When Y4Hf3Zr3O18 (space group Cm) is calculated with HSE06, the theoretical Eg is 4.49 eV.

When monoclinic Cl1 Fe1 O2 (space group C2/m, no. 12) is calculated with PBEsol, the theoretical Eg is 0.00 eV.

We ran HSE06 on Pt3Ag (space group Pmm2) and found that its theoretical Eg is 0.00 eV.

We ran HISS on rhombohedral Ag1 Al4 (space group R-3m, no. 166) and found that its theoretical Eg is 0.00 eV.

We ran M11 on tetragonal magnesium boron nitride (Mg3BN3) (space group P4/mmm, no. 123) and found that its theoretical Eg is 6.22 eV.

When orthorhombic Li3 Nb1 S2 Se2 (space group Cmm2, no. 35) (under biaxial strain of -0.8% in the (100) plane) is calculated with PBEsol, the theoretical Eg is 2.45 eV.

We ran HSE06 on orthorhombic Co6 Si5 Ta1 (space group Cmmm, no. 65) (under 6 GPa) and found that its theoretical Eg is 0.00 eV.

When NiAs-type PtSn (space group P63/mmc, no. 194) is calculated with LAK, the theoretical Eg is 0.00 eV. Experiment gives PtSn (P63/mmc) a band gap of 0 eV (B8_1, a metal, no gap).

When tetragonal Gd1 Ge2 Mn1 Ru1 (space group I-4m2, no. 119) (under biaxial strain of +1% in the (001) plane) is calculated with PBEsol+DMFT (remark: 4f levels left out), the theoretical Eg is 0.00 eV.

When Zr2Ag2Ga3Sn (space group Fmmm) is calculated with HISS, the theoretical Eg is 0.00 eV.

We ran N12 on Cu4Ag2Al9 (space group C2/m) (+0.75% uniaxial strain along [010]) and found that its theoretical Eg is 0.00 eV.

We ran PBEsol on monoclinic Cu1 Fe2 Ni2 Ru1 (space group C2, no. 5) (ferromagnetic alignment) and found that its theoretical Eg is 0.00 eV.